| compound | case | method | remark | result |
|---|---|---|---|---|
| Si(001)-(2×1):Cl with rebonded SB steps | reaction H(g) + Cl* → HCl(g) (abstraction by a radical) at a surface Si atom that is rebonded to a step, 4.73 nm² cell | transition-state theory on r2SCAN+rVV10 | this method missed its lab check on barriers | log10 of the rate of crossing the barrier in s⁻¹ (from the gas at 1 Torr, per free site, 400 °C) 4.5; log10 of the rate of crossing the barrier in s⁻¹ (from the gas at 1 Torr, per free site, 600 °C) 4.8; log10 of the rate of crossing the barrier in s⁻¹ (from the gas at 1 Torr, per free site, 800 °C) 5.1; log10 of the rate of crossing the barrier in s⁻¹ (from the gas at 1 Torr, per free site, 1000 °C) 5.2 |
| clean Si(001) 2×1 | reaction SbH3(g) → SbH2* + H* (dissociative adsorption) at the two atoms of one dimer (bare Ge and bare Ge), 2.36 nm² cell | transition-state theory on RPBE//r2SCAN+rVV10 | r2SCAN+rVV10 missed its lab check on barriers; a barrierless path may exist | log10 of the rate of crossing the barrier in s⁻¹ (from the gas at 1 Torr, per free site, 400 °C) -0.7; log10 of the rate of crossing the barrier in s⁻¹ (from the gas at 1 Torr, per free site, 600 °C) 0.1; log10 of the rate of crossing the barrier in s⁻¹ (from the gas at 1 Torr, per free site, 800 °C) 0.6; log10 of the rate of crossing the barrier in s⁻¹ (from the gas at 1 Torr, per free site, 1000 °C) 1.0; log10 of the rate constant of crossing the barrier in s⁻¹ (from the adsorbed state, 400 °C) 7.9; log10 of the rate constant of crossing the barrier in s⁻¹ (from the adsorbed state, 600 °C) 9.0 |
| clean (001)-oriented Si₀.₂₅Ge₀.₇₅ surface with a 2×1 surface unit cell | reaction SiH3CH3(g) → SiH2CH3* + H* (dissociative adsorption) at the two atoms of one dimer (bare Si and bare Si), 2.51 nm² cell | transition-state theory on RPBE//r2SCAN+rVV10 | r2SCAN+rVV10 missed its lab check on barriers; one random arrangement of the alloy | log10 of the rate of crossing the barrier in s⁻¹ (from the gas at 1 Torr, per free site, 300 °C) -1.8; log10 of the rate of crossing the barrier in s⁻¹ (from the gas at 1 Torr, per free site, 400 °C) -1.2; log10 of the rate of crossing the barrier in s⁻¹ (from the gas at 1 Torr, per free site, 500 °C) -0.8 |
| hydroxylated α-cristobalite SiO₂(101) (4.9 OH/nm², single silanols) | etch step (*O)3SiCl + HF(g) → (*O)2SiClF + *OH (HF breaking the Si-O back bond), 1.63 nm² cell | transition-state theory on HSE06-D3(BJ)//r2SCAN+rVV10 | r2SCAN+rVV10 missed its lab check on barriers | log10 of the rate of crossing the barrier in s⁻¹ (from the gas at 1 Torr, per free site, 25 °C) -15.1; log10 of the rate of crossing the barrier in s⁻¹ (from the gas at 1 Torr, per free site, 250 °C) -7.6; log10 of the rate of crossing the barrier in s⁻¹ (from the gas at 1 Torr, per free site, 600 °C) -3.6; log10 of the rate constant of crossing the barrier in s⁻¹ (from the adsorbed state, 25 °C) -14.4; log10 of the rate constant of crossing the barrier in s⁻¹ (from the adsorbed state, 250 °C) -2.9; log10 of the rate constant of crossing the barrier in s⁻¹ (from the adsorbed state, 600 °C) 3.1 |
| adsorbate-free GaN(101̄0) | etch step *Ga + *NH2 + HF(g) → *Ga-F + NH3(g) (HF turning NH2 into NH3; once the site has reacted with 2 HF), 0.99 nm² cell | transition-state theory on HSE06-D3(BJ)//r2SCAN+rVV10 | not checked against measurements; the products lie above the transition state | log10 of the rate of crossing the barrier in s⁻¹ (from the gas at 1 Torr, per free site, 250 °C) -5.9; log10 of the rate of crossing the barrier in s⁻¹ (from the gas at 1 Torr, per free site, 600 °C) -2.3; log10 of the rate constant of crossing the barrier in s⁻¹ (from the adsorbed state, 25 °C) -16.2; log10 of the rate constant of crossing the barrier in s⁻¹ (from the adsorbed state, 250 °C) -3.4; log10 of the rate constant of crossing the barrier in s⁻¹ (from the adsorbed state, 600 °C) 3.4 |
| OH-terminated amorphous InGaZnO₄ (6.9 OH/nm²) | reaction O-Sn(iPr)(NMe2)2* + H2O → O-Sn(iPr)(NMe2)(OH)* + HNMe2 (co-reactant's ligand exchange; following O-H* + Sn(iPr)(NMe2)3 → O-Sn(iPr)(NMe2)2* + HNMe2; the grafted Sn is bonded to two O of the surface), 1.16 nm² cell | transition-state theory on HSE06-D3(BJ)//r2SCAN+rVV10 | r2SCAN+rVV10 missed its lab check on barriers; one patch of a glass that a learned potential made | log10 of the rate of crossing the barrier in s⁻¹ (from the gas at 1 Torr, per free site, 100 °C) 2.3; log10 of the rate of crossing the barrier in s⁻¹ (from the gas at 1 Torr, per free site, 200 °C) 2.3; log10 of the rate of crossing the barrier in s⁻¹ (from the gas at 1 Torr, per free site, 300 °C) 2.3; log10 of the rate of crossing the barrier in s⁻¹ (from the gas at 1 Torr, per free site, 400 °C) 2.3; log10 of the rate constant of crossing the barrier in s⁻¹ (from the adsorbed state, 100 °C) 2.7; log10 of the rate constant of crossing the barrier in s⁻¹ (from the adsorbed state, 200 °C) 4.9 |
| SnF₄(001) | ligand transfer F* + SiHCl(CH3)2 → Cl* + SiHF(CH3)2, which hands Cl to a top Sn atom (originally bonded to 6 F), 1.65 nm² cell | transition-state theory on ωB97M-V//r2SCAN+rVV10 | r2SCAN+rVV10 missed its lab check on barriers; a higher saddle may lie on the way | log10 of the rate of crossing the barrier in s⁻¹ (from the gas at 1 Torr, per free site, 150 °C) -4.0; log10 of the rate of crossing the barrier in s⁻¹ (from the gas at 1 Torr, per free site, 250 °C) -3.3; log10 of the rate of crossing the barrier in s⁻¹ (from the gas at 1 Torr, per free site, 350 °C) -2.8; log10 of the rate constant of crossing the barrier in s⁻¹ (from the adsorbed state, 150 °C) 4.9; log10 of the rate constant of crossing the barrier in s⁻¹ (from the adsorbed state, 250 °C) 6.4; log10 of the rate constant of crossing the barrier in s⁻¹ (from the adsorbed state, 350 °C) 7.4 |
| hydroxylated (0001) surface of wurtzite-type ZnO, bearing 5.6 bridging OH groups per square nanometre | reaction O-ZnEt* + N2O → O-Zn(OEt)* + N2 (oxidant's insertion; following O-H* + ZnEt2 → O-ZnEt* + C2H6; the grafted Zn is bonded to one O and one OH of the surface), 1.08 nm² cell | transition-state theory on r2SCAN+rVV10 | not checked against measurements; a structure isn't fully relaxed; the polar slab has an unscreened field | log10 of the rate of crossing the barrier in s⁻¹ (from the gas at 1 Torr, per free site, 100 °C) -13.0; log10 of the rate of crossing the barrier in s⁻¹ (from the gas at 1 Torr, per free site, 200 °C) -9.6; log10 of the rate of crossing the barrier in s⁻¹ (from the gas at 1 Torr, per free site, 300 °C) -7.3; log10 of the rate of crossing the barrier in s⁻¹ (from the gas at 1 Torr, per free site, 400 °C) -5.7; log10 of the rate constant of crossing the barrier in s⁻¹ (from the adsorbed state, 100 °C) -7.6; log10 of the rate constant of crossing the barrier in s⁻¹ (from the adsorbed state, 200 °C) -3.3 |
| clean Ge(001) 2×1 | reaction H2O(g) → OH* + H* (dissociative adsorption) at neighbouring atoms of two dimers in one row (bare Ge and bare Ge), 2.56 nm² cell | transition-state theory on rev-vdW-DF2//r2SCAN+rVV10 | r2SCAN+rVV10 missed its lab check on barriers | log10 of the rate of crossing the barrier in s⁻¹ (from the gas at 1 Torr, per free site, 300 °C) -0.1; log10 of the rate of crossing the barrier in s⁻¹ (from the gas at 1 Torr, per free site, 400 °C) 0.2; log10 of the rate of crossing the barrier in s⁻¹ (from the gas at 1 Torr, per free site, 500 °C) 0.5; log10 of the rate constant of crossing the barrier in s⁻¹ (from the adsorbed state, 300 °C) 6.4; log10 of the rate constant of crossing the barrier in s⁻¹ (from the adsorbed state, 400 °C) 7.1; log10 of the rate constant of crossing the barrier in s⁻¹ (from the adsorbed state, 500 °C) 7.7 |
| HfF4(100) | ligand transfer F* + BCl3 → Cl* + BFCl2, which hands Cl to a top Hf atom (originally bonded to 6 F), 1.52 nm² cell | transition-state theory on RPBE//r2SCAN+rVV10 | r2SCAN+rVV10 missed its lab check on barriers | log10 of the rate of crossing the barrier in s⁻¹ (from the gas at 1 Torr, per free site, 150 °C) -7.7; log10 of the rate of crossing the barrier in s⁻¹ (from the gas at 1 Torr, per free site, 250 °C) -6.1; log10 of the rate of crossing the barrier in s⁻¹ (from the gas at 1 Torr, per free site, 350 °C) -4.9 |
| hydroxyl-terminated β-Ga₂O₃(010), 5.8 terminal OH and 5.8 bridging OH per nm² | reaction O-H* + InCp → O-In* + CpH (first ligand exchange), 1.37 nm² cell | transition-state theory on RPBE//r2SCAN+rVV10 | r2SCAN+rVV10 missed its lab check on barriers | log10 of the rate of crossing the barrier in s⁻¹ (from the gas at 1 Torr, per free site, 100 °C) -11.0; log10 of the rate of crossing the barrier in s⁻¹ (from the gas at 1 Torr, per free site, 200 °C) -8.3; log10 of the rate of crossing the barrier in s⁻¹ (from the gas at 1 Torr, per free site, 300 °C) -6.5; log10 of the rate of crossing the barrier in s⁻¹ (from the gas at 1 Torr, per free site, 400 °C) -5.3 |
| H-capped 4H-SiC(0001̄) | reaction SiH3(g) + H* → SiH4(g) (abstraction by a radical) at a surface C atom, 0.98 nm² cell | transition-state theory on rev-vdW-DF2//r2SCAN+rVV10 | r2SCAN+rVV10 missed its lab check on barriers | log10 of the rate of crossing the barrier in s⁻¹ (from the gas at 1 Torr, per free site, 1100 °C) 3.7; log10 of the rate of crossing the barrier in s⁻¹ (from the gas at 1 Torr, per free site, 1350 °C) 4.0; log10 of the rate of crossing the barrier in s⁻¹ (from the gas at 1 Torr, per free site, 1600 °C) 4.2 |
| clean Si(001)-2×1, with one Sb atom just under the site | reaction SiH4(g) → SiH3* + H* (dissociative adsorption) at the two atoms of one dimer (bare Si and bare Si), 2.36 nm² cell | transition-state theory on RPBE//r2SCAN+rVV10 | r2SCAN+rVV10 missed its lab check on barriers; a barrierless path may exist; its electronic state is in doubt | log10 of the rate of crossing the barrier in s⁻¹ (from the gas at 1 Torr, per free site, 400 °C) -0.9; log10 of the rate of crossing the barrier in s⁻¹ (from the gas at 1 Torr, per free site, 600 °C) 0.0; log10 of the rate of crossing the barrier in s⁻¹ (from the gas at 1 Torr, per free site, 800 °C) 0.6; log10 of the rate of crossing the barrier in s⁻¹ (from the gas at 1 Torr, per free site, 1000 °C) 1.1 |
| fluorinated bixbyite In₂O₃(111) with 3.4 F/nm² | ligand transfer F* + BCl3 → Cl* + BFCl2, which hands Cl to a top In atom (originally bonded to 3 O and 3 F), 1.78 nm² cell | transition-state theory on RPBE//r2SCAN+rVV10 | r2SCAN+rVV10 missed its lab check on barriers; a higher saddle may lie on the way; a lower path may exist; the barrier may be largely the molecule's release from another site | log10 of the rate of crossing the barrier in s⁻¹ (from the gas at 1 Torr, per free site, 350 °C) -7.2; log10 of the rate constant of crossing the barrier in s⁻¹ (from the adsorbed state, 150 °C) -3.6; log10 of the rate constant of crossing the barrier in s⁻¹ (from the adsorbed state, 250 °C) -0.3; log10 of the rate constant of crossing the barrier in s⁻¹ (from the adsorbed state, 350 °C) 1.9 |
| chlorine-covered germanium (001) 2×1 surface | reaction H2(g) + Cl* → H* + HCl(g) (exchange with a surface group; the two bonds swap partners) at a surface Sn atom next to Ge, 2.56 nm² cell | transition-state theory on rev-vdW-DF2//r2SCAN+rVV10 | not checked against measurements | log10 of the rate of crossing the barrier in s⁻¹ (from the gas at 1 Torr, per free site, 300 °C) -9.5; log10 of the rate of crossing the barrier in s⁻¹ (from the gas at 1 Torr, per free site, 400 °C) -7.5; log10 of the rate of crossing the barrier in s⁻¹ (from the gas at 1 Torr, per free site, 500 °C) -6.0 |
| NH₂/NH-terminated β-Si₃N₄(0001) (6.0 NH₂/nm², 6.0 NH/nm²) | etch step (*N)2(*NH)SiCl + HF(g) → (*N)2(*NH)SiF + HCl(g) (HF replacing Cl), 1.50 nm² cell | transition-state theory on RPBE//r2SCAN+rVV10 | r2SCAN+rVV10 missed its lab check on barriers | log10 of the rate of crossing the barrier in s⁻¹ (from the gas at 1 Torr, per free site, 25 °C) -14.7; log10 of the rate of crossing the barrier in s⁻¹ (from the gas at 1 Torr, per free site, 250 °C) -7.0; log10 of the rate of crossing the barrier in s⁻¹ (from the gas at 1 Torr, per free site, 600 °C) -2.8; log10 of the rate constant of crossing the barrier in s⁻¹ (from the adsorbed state, 25 °C) -8.8; log10 of the rate constant of crossing the barrier in s⁻¹ (from the adsorbed state, 250 °C) 0.5 |